DFT results

Formula & Symmetry & Method & Magnetic ions' share of the states at the poorer edge of the gap by DMFT, taken as 0 if there is no gap or a wide band sets it [%] \\
\hline
BeNi$_{3}$Ti$_{2}$ & No. 194 & PBEsol+DMFT at 600 K with a fixed double counting & 0.00 \\